* a-Y2Si2O7, one Kr atom: r2SCAN+rVV10 (remark: not checked against measurements; a learned potential made the glass; in some cells a lower path may be missing, or counted from a lower form of the glass) median permeation activation energy EP (5 cells, maximum along the most favorable pathway through the glass, measured from the free gas) 4.51 eV, ZPE-corrected permeation barrier (highest point on the lowest-barrier path through the glass, relative to the free gas, median of 5 cells) 4.53 eV, median diffusion barrier over 5 cells (highest point on the lowest-barrier path through the glass, relative to the lowest-energy site) 3.58 eV, diffusion barrier including zero-point energy, from the lowest-energy site to the top of the easiest path through the glass (median over 5 cells) 3.58 eV
* x = 1.75 composition of a-SiOₓ modeled by Si40O70, one N2 molecule, at one cell's bottleneck, in a ring of 7 Si and 7 O atoms, centred 1.9 Å from the nearest atom of the undisturbed glass, closest contact N to O 2.51 Å: PBE0-D3(BJ) on r2SCAN+rVV10 geometries (remark: not checked against measurements; the glass is a bond-switching model) energy barrier for permeation from the gas phase to the highest saddle point on the most favourable path through the glass 1.30 eV, diffusion barrier (highest point on the lowest-barrier path through the glass, relative to the lowest-energy site) 1.55 eV
* H-containing amorphous SiBCN (8 at.% H, simulated as Si28B24N54C8H10), one Xe atom, at the limiting aperture of a single model cell, centered 1.73 Å from the closest atom of the undeformed glass, with a nearest contact of 2.35 Å from diffusant Xe to network H: r2SCAN+rVV10 (remark: not checked against measurements; the glass is a bond-switching model; bonds of the glass change; what the saddle joins is unconfirmed; a structure isn't fully relaxed; the barrier is only a lower bound for its path; one of the path's saddles is unconfirmed, so the barrier may be too low) energy barrier for permeation from the gas phase to the highest saddle point on the most favourable path through the glass 6.15 eV, ZPVE contribution to the permeation energy barrier 0.02 eV
* a-Al3O3N, one Ne atom, at one cell's bottleneck, in a ring of 5 Al, 1 N and 4 O atoms, centred 1.8 Å from the nearest atom of the undisturbed glass, closest contact Ne to O 2.22 Å: PBE0-D3(BJ) on r2SCAN+rVV10 geometries (remark: not checked against measurements; a learned potential made the glass; bonds of the glass change) energy barrier for permeation from the gas phase to the highest saddle point on the most favourable path through the glass 2.29 eV, diffusion barrier (highest point on the lowest-barrier path through the glass, relative to the lowest-energy site) 1.32 eV
* amorphous GeSe2, one CO molecule, at one cell's bottleneck, centred 2.15 Å from the nearest atom of the undisturbed glass, closest contact C to Se 3.03 Å: PBE0-D3(BJ) on r2SCAN+rVV10 geometries (remark: not checked against measurements; a learned potential made the glass) energy barrier for permeation from the gas phase to the highest saddle point on the most favourable path through the glass 0.32 eV, diffusion barrier (highest point on the lowest-barrier path through the glass, relative to the lowest-energy site) 0.62 eV